Simulation summary

TaNi₄Ga(0 1 0) surface in C2/m, 11.7 Å thick by vdW-DF2 -> workfunction 5.07 eV
RbY₂TlS₄(11-20) surface in P-6m2, 6.0 Å thick by HISS -> calculated bandgap 3.09 eV
Li₄Ca₃Si₂N₆ in C2/m, neutral Si on the Li site, 30-atom host supercell, chemical potentials taken from the elemental phases by r²SCAN+D3(BJ)-ATM (remark: doubtful: it includes the strain energy of another functional's geometry) -> formation energy 4.14 eV
GeSi₂C₃ in Cm, neutral missing C atom (site 3 of 3), supercell size: 54 atoms by B1WC -> calculated maximum bandgap in the neighbourhood of the Fermi energy 0.605 eV, calculated gap between the highest occupied and lowest unoccupied levels 0.605 eV
HfZrAs₂S₂ in C2 by r²SCAN -> N(E) within ~0.4 eV of EF 0.162 states/eV per atom
NaNpCO₅ in Pmn2₁, neutral missing O atom (site 1 of 4), supercell size: 32 atoms by r²SCAN0 -> calculated gap between the highest occupied and lowest unoccupied levels 4.901 eV, net spin magnetisation per cell 8 μB, largest single-site spin moment (m_max) 2.174 μB
Co3PtNi2 in C2/m, (110) surface, 9.7 Å film by r²SCAN+rVV10 (remark: doubtful: it includes the strain energy of another functional's geometry) -> surface energy 2.76 J m⁻²
HfCo₆Ga₅(0 1 0) surface in Cmmm, 18.3 Å thick by HISS (remark: doubtful: it includes the strain energy of another functional's geometry) -> surface energy 0.34 J m⁻²
ZrNbN₂ in P6₃mc, Hf replacing Zr, with 25% hafnium by LDA -> N(E) within ~0.4 eV of EF 0.364 states/eV per atom
Y₂Rh₂Zn(1 0 0) surface in Immm, 10.2 Å thick by HISS -> workfunction 3.37 eV
ZrGe5N8 in I-4 by r²SCAN (remark: doubtful: the cell and its end members may not have kept one structure) -> ΔH_mix relative to Zr₃N₄ (I-43d) and Ge₃N₄ (I-43d) 89.60 meV per atom
Hf3Zr3CN5 in P3m1 by HSE -> N(E) within ~0.4 eV of EF 0.242 states/eV per atom
In₃Al₅N₈ in Cm, neutral missing N atom (site 5 of 8), supercell size: 48 atoms by optPBE-vdW -> calculated maximum bandgap in the neighbourhood of the Fermi energy 1.964 eV, calculated gap between the highest occupied and lowest unoccupied levels 0.000 eV
TaPt₈ in I4/mmm by PET-OMAD-S (machine-learned potential) -> formation energy per atom -0.44 eV per atom
TaVRh₆ in P4/mmm, Ti replacing Ta, substituted fraction x = 1/4 by r²SCAN -> length of lattice vector a 5.400 angstrom, lattice parameter c 3.810 angstrom, average of the 12 shortest interatomic distances from the doping site 2.709 angstrom, relative change in volume per atom -0.465 %
YCu₃Al₂ in Cmcm, Zr replacing Y, substituted fraction x = 1/4 by r²SCAN -> length of lattice vector a 9.412 angstrom, lattice parameter b 7.654 angstrom, lattice parameter c 5.249 angstrom, average of the 19 shortest interatomic distances from the doping site 3.202 angstrom, relative change in volume per atom -3.153 %
Pd₄Ni(0 0 1) surface in I4/mmm, 9.3 Å thick by MS1 -> calculated bandgap 0.00 eV
CoTi₂S₄ in C2/m by r²SCAN -> V/N 15.5 Å³/atom
Ag2In2SSe3 in C2 by TM (remark: doubtful: this method may have relaxed the cell to another structure than the given one) -> formation energy per atom -0.35 eV per atom
La3NPBi in P21/m, (010) surface, 6.5 Å film by HSE (remark: doubtful: it includes the strain energy of another functional's geometry) -> surface energy 0.97 J m⁻²
Cu₃SbS₄ in Pmn2₁ by vdW-DF2 -> N(E) within ~0.4 eV of EF 0.280 states/eV per atom
TiMn₂Sb(1 1 0) surface in Fm-3m, 6.4 Å thick by r²SCAN (remark: doubtful) -> N(E) within ~0.2 eV of EF 0.457 states/eV per atom, spin polarization ratio near the Fermi energy -36.15 %, largest single-site spin moment (m_max) 3.873 μB
Ta5Si3 in Fmmm, Fe substituting for Si (10-fold site), 1 in 12 by r²SCAN -> substitution energy E_sub 2.05 eV
Ti₂Nb₃N₅(1 0 0) surface in C2/m, 10.2 Å thick by r²SCAN+SOC (remark: doubtful: it includes the strain energy of another functional's geometry) -> surface energy 1.68 J m⁻²
ScCuGe in P-62m by HSE -> calculated bandgap 0.00 eV
Hf₂GaN in R3m, neutral Ga on the Hf site (site 1 of 2), 28-atom host supercell, chemical potentials taken from the elemental phases by PET-OMat-S (machine-learned potential) -> formation energy 2.56 eV
Sr2In3 in Fdd2, (100) surface, 5.6 Å film by r²SCAN -> workfunction 3.01 eV
TaMoSi in Ima2, (010) surface, 12.0 Å film by HISS -> workfunction 3.78 eV
InBiTe₂(11-20) surface in R3m, 6.6 Å thick by r²SCAN+SOC -> calculated min. direct gap 0.379 eV
NaYTl₂Cl₆(11-20) surface in R-3, 11.3 Å thick by HSE -> calculated bandgap 4.76 eV
Ti₃WMo₂B₄ in Amm2, neutral missing B atom (site 1 of 3), 30-atom host supercell, chemical potentials taken from the elemental phases by AM05 (remark: doubtful: it includes the strain energy of another functional's geometry) -> formation energy 2.99 eV
pyrite-type PdN₂ in Pa-3, Zr replacing Pd, substituted fraction x = 1/16 by r²SCAN+rVV10 -> calculated gap between the highest occupied and lowest unoccupied levels 0.000 eV